Simulation summary

PBEsol on HSE06 geometries gives a complex of phosphorus incorporated on the silicon sublattice and phosphorus incorporated on the silicon sublattice (PSi–PSi) in alpha-quartz silica in P3221, #154 (charge +1, spin 1/2, about C1 symmetry, nucleus: Si with 4 O at 1.60 to 1.64 Å, 3.01 Å from the atom with the most spin) (remark: this charge is never the stable one; the isotropic part lacks core polarization) an A_iso(²⁹Si) of 1.05 MHz and a ²⁹Si anisotropic hyperfine parameter b (with A∥ = a + 2b) of -0.85 MHz.
DFT (r2SCAN) predicts that an H atom (of a hydroxyl; nearest O at 1.021 and 1.56 Å; its O has Ga at 1.90 Å (which has 4 O), Ga at 1.97 Å (6 O)) at interstitial H (charge -1; as a hydroxyl; nearest metals Ga at 2.4 Å, Ga at 2.5 Å, Zn at 2.5 Å, Zn at 2.7 Å and In at 2.9 Å) in low-density amorphous InGaZnO4 (5.53 g/cm³) (remark: such values missed their lab check, which had only other elements; a learned potential made the glass; metals trap two of the electrons, and in HSE06 such forms are almost never as stable as charge +1; includes a lasting rearrangement of the glass) has a ²H NMR quadrupolar coupling parameter C_Q of 0.149 MHz and a ηQ of 0.18.